Simulation summary

When Se at the S position in pyrite-type CuS2 (1 out of 16) is calculated with MS2 (remark: doubtful: it includes the strain energy of another functional's geometry), the energy of substitution is 0.1 eV.
When the (110) face of AlCo2Ta in No. 123 (thickness t = 7.9 Å) is calculated with GGA-PBEsol, the workfunction is 4.6 eV.
We ran MACE-MPA-0 (machine-learned potential) on MnS2 in Pa-3 and found that its ΔHf is -0.5 eV atom⁻¹. In experiments on MnS2 (hauserite, Pa-3), the formation enthalpy is -223.8 kJ/mol, or -0.7732 eV/atom (298.15 K).
When the (11-20) face of Ga2InSbAs2 in No. 156 (thickness t = 8.6 Å) is calculated with GGA-PBE, the ionisation energy is 4.8 eV.
We ran PBEsol+D3(BJ) on the (110) face of CaBa in No. 221 (thickness t = 19.6 Å) (remark: doubtful: it includes the strain energy of another functional's geometry) and found that its surface energy γ is 0.5 J m-2.
When As at the C position in MoCSi in No. 107 (1 out of 9) is calculated with r²SCAN+SOC, the D(E) averaged from about 0.4 eV below to about 0.4 eV above EF is 0.505 states/eV per atom.
When a neutral missing Ta atom in M'-TaYO4 (24-atom supercell, referenced to the pure elements) is calculated with GGA-PBE (remark: doubtful: it includes the strain energy of another functional's geometry), the defect formation enthalpy ΔHf is 17.0 eV.
We ran HSE06@PBE on Hg substituting for K in perovskite KMgF3 in Pm-3m (1 in 7) and found that its theoretical max. energy gap near EF is 4.651 eV, its theoretical HOMO-LUMO gap is 1.328 eV, its net spin magnetization integrated over the cell is 1 μB and its largest on-site spin moment is 0.437 μB.
We ran HSE on a (110) film of MnZnS2 (about 7 Å thick ({100} on the underlying cubic axes), with Ba for the outermost Mn) and found that its largest on-site spin moment is 4.188 μB.
We ran LDA on a (110) film of NiFe (about 9 Å thick ({100} on the underlying cubic axes), with Ru for the outermost Fe) and found that its spin polarisation near the Fermi level is 10.00 % and its largest on-site spin moment is 2.503 μB.
We ran GGA-PBEsol on a neutral missing Pd atom in kotulskite (PdTe) (32-site supercell) and found that its average outward displacement of the defect's nearest neighbors is -0.028 Å and its maximum displacement of a host atom from its unrelaxed position is 0.105 Å.
When a neutral missing Sr atom in Au2SrO4 in No. 88 (28-atom supercell, referenced to the pure elements) is calculated with GGA-PBEsol, the defect formation enthalpy ΔHf is 9.1 eV.
When Ga substituting for Si (site 1 of 3) in 6H-SiC in P63mc (16.7% Ga) is calculated with r²SCAN (remark: doubtful), the net spin magnetization integrated over the cell is 0.148 μB and the largest on-site spin moment is 0.047 μB.
We ran revPBE on rock-salt ScN in Fm-3m and found that its theoretical HOMO-LUMO gap is 0.066 eV.
When BaSnHfZrO6 in Fmm2 is calculated with r²SCAN (remark: doubtful), the hole effective mass mh* harmonically averaged over directions is 2.056 m_0.
When the (001) face of MoW2Si6 in No. 21 (thickness t = 19.8 Å) is calculated with r²SCAN+D3(BJ), the surface energy γ is 2.6 J m-2.